Calculated properties

GePt7 (Fm-3m, #225), +1% uniaxial strain along [110]; r2SCAN meta-GGA; DOS within ~0.2 eV of EF 1.052 states/eV per atom; E_strained − E_unstrained 0.458 meV per atom; stress along the uniaxial loading direction (positive for tension) 1.041 GPa
Al4Co3Pt (P4/mmm, #123); DFT-LDA; DOS within ~0.2 eV of EF 0.345 states/eV per atom
Ag2AuCdSc4 (R-3m, #166); HSE06 hybrid DFT; DOS within ~0.2 eV of EF 0.535 states/eV per atom
Bi2OSc2 (P4/mmm, #123), at 8 GPa; OFR2; DOS within ~0.2 eV of EF 0.736 states/eV per atom
AgAu5Co (R3m, #160); r2SCAN meta-GGA; DOS within ~0.2 eV of EF 0.371 states/eV per atom; spin polarisation of the electronic states near the Fermi level -28.73 %; highest spin moment of any atom 1.994 μ_B
Ir3Co5 (Pmm2); mTASK; DOS within ~0.2 eV of EF 0.782 states/eV per atom; spin polarisation of the electronic states near the Fermi level -31.70 %; highest spin moment of any atom 2.140 μ_B
Ca4Ni4Al (C2/m), +1.5% biaxial strain in the (010) plane, other dimensions held; HSE06 hybrid DFT; DOS within ~0.2 eV of EF 0.384 states/eV per atom; E_strained − E_unstrained 3.376 meV per atom; average in-plane stress (tensile positive) 1.669 GPa
CuNb4Ru5 (C2/m, #12); r2SCAN meta-GGA; DOS within ~0.2 eV of EF 0.488 states/eV per atom; arithmetic mean of the Voigt and Reuss shear moduli 84.30 GPa; Hill-averaged Young's modulus 226.5 GPa; Voigt-Reuss-Hill Poisson ratio ν_VRH 0.343; polycrystalline longitudinal sound velocity 5.878 km s⁻¹; shear sound speed (polycrystalline) 2.871 km s⁻¹
CoNiSi2 (P21, #4); LDA (VWN); DOS within ~0.2 eV of EF 0.404 states/eV per atom
As2BaCu6 (P4/mmm, #123); mBEEF; DOS within ~0.2 eV of EF 0.297 states/eV per atom
Nb2Ta2W3 (R-3m, #166); r2SCAN meta-GGA; DOS within ~0.2 eV of EF 0.832 states/eV per atom; arithmetic mean of the Voigt and Reuss shear moduli 60.22 GPa; Hill-averaged Young's modulus 166.7 GPa; elastic stiffness c11 319.1 GPa; elastic stiffness c12 194.2 GPa; elastic stiffness c13 210.1 GPa
InRu2Y3 (P4/mmm, #123), -1% uniaxial strain along [100]; DFT (PBEsol); DOS within ~0.2 eV of EF 0.531 states/eV per atom; E_strained − E_unstrained 0.718 meV per atom; stress along the uniaxial loading direction (positive for tension) -1.129 GPa
Cu3Hf2Ni3 (R32, #155), on the lattice of Ti2Ni3Cu3; TPSS; DOS within ~0.2 eV of EF 0.414 states/eV per atom
Al5As2N2Sb (Cm, #8); r²SCAN-L; DOS within ~0.2 eV of EF 0.114 states/eV per atom
rock-salt InSe (Fm-3m, #225), at 1.5 GPa; SG4; DOS within ~0.2 eV of EF 0.463 states/eV per atom; Fermi-surface average of vF 9.169 10⁵ m/s; arithmetic mean of the Voigt and Reuss shear moduli 18.61 GPa; Hill-averaged Young's modulus 51.19 GPa; elastic stiffness c11 111.9 GPa; elastic stiffness c12 46.48 GPa
ordered Mo0.5W0.5Ir2In (P4/mmm, #123); DFT-LDA; DOS within ~0.2 eV of EF 0.490 states/eV per atom
Zr4NbCN4 (R3m), +3.6% biaxial strain in the (0001) plane; r2SCAN meta-GGA (remark: doubtful: the k-mesh, or the interpolation on it, may be too coarse); DOS within ~0.2 eV of EF 0.341 states/eV per atom
Ti2TaOs (P4/mmm); DFT (PBEsol); DOS within ~0.2 eV of EF 0.869 states/eV per atom; Fermi-surface average of vF 4.142 10⁵ m/s
Fe4PdPt (F-43m, #216), spins tetrahedral; DFT (PBEsol); DOS within ~0.2 eV of EF 1.181 states/eV per atom; highest spin moment of any atom 2.077 μ_B; relative energy ΔE (FM start = 0) 191.5 meV per Fe atom
GaMn6Sn (P4/mmm, #123); DFT (PBEsol) (remark: not the ground state; doubtful: the cells may be in different spin or electronic states, so their differences needn't come from the stated change); DOS within ~0.2 eV of EF 0.992 states/eV per atom; spin polarisation of the electronic states near the Fermi level -9.15 %; highest spin moment of any atom 2.428 μ_B; magnetocrystalline anisotropy per atom (positive favours an easy axis over an easy plane) 0.145 meV per atom; uniaxial magnetocrystalline anisotropy constant Ku (positive for easy axis) 1.832 MJ/m³; orbital moment of the most magnetic element 0.018 μ_B
B4N2PSb (Cm); TM; DOS within ~0.2 eV of EF 0.141 states/eV per atom
Al3Ru2 (I4/mmm, #139), at 7.5 GPa; BEEF-vdW; DOS within ~0.2 eV of EF 0.250 states/eV per atom
AgAu2Sb (P4/mmm, #123), on the lattice of InAu2Sb; DFT (PBEsol) (remark: doubtful); DOS within ~0.2 eV of EF 0.366 states/eV per atom; Fermi-surface average of vF 10.26 10⁵ m/s
WZn2Zr5 (I4/mmm, #139), -3% biaxial strain in the (110) plane; rMS-RPBEl; DOS within ~0.2 eV of EF 1.108 states/eV per atom